[DFT-r2SCAN] In-Zn-O in the amorphous phase (In:Zn at. ratio 1:1), In atom (bonded to 5 O; 2.56 Å from the defect) at interstitial H (charge +1; as a hydroxyl; nearest metals Zn at 2.5 Å, Zn at 2.5 Å, In at 2.6 Å, Zn at 2.9 Å and Zn at 2.9 Å) (remark: not checked against measurements; a learned potential made the glass; without the cell's charged background, about 0.2 eV higher per unit of positive charge; with the core hole its sign may differ): In 1s XPS binding energy shift (initial-state approximation) referenced to the mean of all In sites in the defect-free film = 0.23 eV, In 1s binding energy shift without final-state effects, relative to the same atom in the absence of the defect = 0.34 eV
[rev-vdW-DF2 on r²SCAN+rVV10 geometries] amorphous sp²-bonded BN, reaction B-N + HCl → B-Cl + H-N of one molecule with one B-N bond, at one 1.51 Å bond picked for a low product, with the attacked B bonded to 3 N, and the leaving N to 3 B at angles of 105° and 135° to the bond (remark: the same calculation in r2SCAN+rVV10 missed its lab check on reaction energies; the glass is a bond-switching model; the molecule splits at another bond first): reaction energy relative to the gas-phase molecule and the pristine glass (negative = exothermic) = -2.36 eV
[r²SCAN+rVV10] partially Cl-substituted Ge(100)-(2×1) with one OH and one H per dimer and all OH on the same side of the row, 2.3 OH nm⁻² exchanged for Cl, reaction OH(surface) + 1/2 Cl2(g) → Cl(surface) + 1/2 O2(g) + 1/2 H2(g), 1.28 nm² cell (remark: this method missed its lab check on metals): avg. reaction energy, zero to current coverage = 0.92 eV
[harmonic transition-state theory on RPBE//rev-vdW-DF2] cleavage of SiH2Cl2* into SiHCl2* + H* on a Mo3Si(110) slab terminated by Si and pre-covered by 3.7 PF3 per nm², 1.35 nm² cell (remark: the layer rearranges into a higher form than its reference, and a lower one may exist): common logarithm of the rate constant of the back reaction in s⁻¹ per site, at 300 °C and unit coverages = 9.8, log10 of the reactive uptake coefficient at 300 °C, excluding site blocking by the layer = -10.3